DFT results

RPBE//r2SCAN+rVV10 run on fluorinated (-111) surface of monoclinic HfO2 with 18.3 F atoms per nm², reaction Hf(OCH3)3* + F* → Hf vacancy + HfF(OCH3)3(g) at a top Hf atom (originally bonded to 6 F; already out on the surface, 6.3 Å from its lattice site), reconstructed surface, 1.31 nm² cell (remark: not checked against measurements; includes a rearrangement of the surface; the surface has many rebuilt forms, and lower ones may exist; the surface is metastable, as it has a lower form) finished: energy cost of releasing the etch product from the surface into the gas phase = -0.20 eV
ωB97M-V//r2SCAN+rVV10 run on fluorinated (111) facet of bixbyite In2O3 carrying 3.4 F per square nanometre, reaction In(OiPr)3* → In vacancy + In(OiPr)3(g) at a top In atom (originally bonded to 3 O and 3 F), 1.78 nm² slab cell (remark: not checked against measurements; a state may be metastable) finished: energy cost of releasing the etch product from the surface into the gas phase = 7.73 eV
RPBE//r2SCAN+rVV10 run on HfF4(100) with one added HfF4 unit, reaction HfI3* + F* → HfFI3(g) at the added Hf atom (originally bonded to 6 F), 1.52 nm² cell (remark: not checked against measurements) finished: energy cost of releasing the etch product from the surface into the gas phase = -0.64 eV